zinc-blende GaP / AFQMC / bulk modulus: 94 GPa [experimental value: bulk modulus = 89 GPa (cubic)]